Calculated properties

Formula & Space group & Method & Number of 3d electrons per titanium atom in filled states & Mean energy of the filled titanium 3d states measured from the Fermi level [eV] & Number of 3d electrons per zinc atom in filled states & Mean energy of the filled zinc 3d states measured from the Fermi level [eV] & Number of 5s electrons per antimony atom in filled states & Mean energy of the filled antimony 5s states measured from the Fermi level [eV] \\
\hline
Ti$_{10}$ZnSb$_5$ & I422, #97 & r²SCAN & 3.1 & -1.47 & 9.9 & -7.50 & 1.5 & -10.59 \\